When the reaction Si2H6* → 2 SiH3* on Ni-terminated δ-Ni2Si(100) (axes b < a < c) precovered with 5.7 CO per nm² (1.05 nm² cell) is calculated with optB88-vdW//rev-vdW-DF2 (remark: the same calculation in rev-vdW-DF2 missed its lab check on clean surfaces' barriers; the layer rearranges into a higher form than its reference, and a lower one may exist), the reverse activation barrier from the separately adsorbed products is 1.18 eV, the transition-state energy relative to the gas-phase reactant is -1.08 eV and the ΔEa,app (covered − clean), with gas-phase reference states is 0.96 eV.
When the reaction cyclo[CCCHCHCHCH]* → cyclo[CCCCHCHCH]* + H* on Si-terminated tetragonal WSi2(112) precovered with 14.5 Si per nm² (1.24 nm² cell) is calculated with rev-vdW-DF2 (remark: this method missed its lab check on clean surfaces' barriers; the surface itself rearranges; the layer rearranges into a lower form than its reference; the barrier may be far too high, as the path may not begin at the reactant's lowest pose; the search may have missed a lower arrangement of the layer), the reverse activation barrier from the separately adsorbed products is 1.87 eV.
We ran optB88-vdW//rev-vdW-DF2 on the reaction Si3H8* → SiH3SiH2* + SiH3* on Si-terminated IrSi(011) (axes b < a < c) precovered with 4.4 PF3 per nm² (1.57 nm² cell) (remark: the same calculation in rev-vdW-DF2 missed its lab check on clean surfaces' barriers; the surface itself rearranges; a bond is so stretched that an adsorbate may be little more than its pieces; an adsorbed state may be short-lived; further bonds break past the saddle) and found that its reverse activation barrier from the separately adsorbed products is 2.34 eV.
When CH3CH2I* dissociation to CH3CHI* + H* on F/Mo(110) with 10.7 F atoms/nm² (1.12 nm² cell) is calculated with rev-vdW-DF2 (remark: this method missed its lab check on clean surfaces' barriers; the layer rearranges into a higher form than its reference, and a lower one may exist; an adsorbed state may be short-lived; the layer has a lower arrangement that the search missed), the reverse activation barrier from the separately adsorbed products is 1.11 eV.
When the surface reaction SiH3Cl* → SiH3* + Cl* on silicon-terminated NbSi2(10-12) precovered with 3.9 N(CH3)2/nm² (1.53 nm² cell) is calculated with RPBE//rev-vdW-DF2 (remark: the surface itself rearranges; the layer rearranges into a higher form than its reference, and a lower one may exist; only an estimate, as no saddle converged), the reverse activation barrier from the separately adsorbed products is 0.70 eV.
We ran RPBE//rev-vdW-DF2 on the surface reaction CH3CHCH2_ads → CH2CHCH2_ads + H_ads on Ir(211) with 7.3 × 10¹⁴ cm⁻² of preadsorbed CO (1.09 nm² cell) (remark: the layer rearranges into a higher form than its reference, and a lower one may exist; the layer rearranges into a lower form than its reference; the layer has a lower arrangement that the search missed; the barrier may be too high, as the path starts above the reactants' lowest state) and found that its reverse activation barrier from the separately adsorbed products is 0.63 eV.
We ran RPBE//rev-vdW-DF2 on SiH2I2* → SiHI2* + H* on I-precovered Co/Si-terminated CoSi(100) (5.1 I/nm²) (1.17 nm² cell) (remark: the layer rearranges into a higher form than its reference, and a lower one may exist; the search may have missed a lower arrangement of the layer) and found that its reverse activation barrier from the separately adsorbed products is 0.29 eV.
When the reaction Si3H8* → SiH3SiH2* + SiH3* on Ni/Si-terminated NiSi(111) precovered with 2.6 PF3 per nm² (1.16 nm² cell) is calculated with optB88-vdW//rev-vdW-DF2 (remark: the same calculation in rev-vdW-DF2 missed its lab check on clean surfaces' barriers; the layer rearranges into a higher form than its reference, and a lower one may exist; a lower path, on which other bonds change too, may exist), the reverse activation barrier from the separately adsorbed products is 2.62 eV, the transition-state energy relative to the gas-phase reactant is 0.66 eV and the ΔEa,app (covered − clean), with gas-phase reference states is 0.52 eV.
We ran rev-vdW-DF2 on the reaction SiHCl3* → SiHCl2* + Cl* on Si-terminated Mo3Si(110) precovered with 8.9 Cl per nm² (1.35 nm² cell) (remark: this method missed its lab check on clean surfaces' barriers; the layer rearranges into a higher form than its reference, and a lower one may exist; the saddle has no imaginary mode on a rigid slab; the surface itself rearranges; DFT didn't follow the whole path; the saddle is mainly another motion than the bond's breaking) and found that its reverse activation barrier from the separately adsorbed products is 1.20 eV.
We ran optB88-vdW//rev-vdW-DF2 on the dissociation of SiH3CH3* into CH3* and SiH3* on the Si-terminated NiSi2(111) slab precovered by PF3 at 1.7 per nm² (1.15 nm² cell) (remark: the same calculation in rev-vdW-DF2 missed its lab check on clean surfaces' barriers; an adsorbed state may be short-lived) and found that its reverse activation barrier from the separately adsorbed products is 2.60 eV.
When the surface reaction HCOOH_ads → CHOH_ads + O_ads on Ru(0001) with 5.9 × 10¹⁴ cm⁻² of preadsorbed CH3 (1.02 nm² cell) is calculated with rev-vdW-DF2 (remark: this method missed its lab check on clean surfaces' barriers; an adsorbed state may be short-lived), the reverse activation barrier from the separately adsorbed products is 1.09 eV.
When the dissociation of SiH3CH3* into CH3* and SiH3* on the Si-terminated CoSi2(111) slab precovered by PF3 at 1.8 per nm² (1.12 nm² cell) is calculated with RPBE//rev-vdW-DF2, the reverse activation barrier from the separately adsorbed products is 2.21 eV, the transition-state energy relative to the gas-phase reactant is 2.04 eV and the ΔEa,app (covered − clean), with gas-phase reference states is -0.06 eV.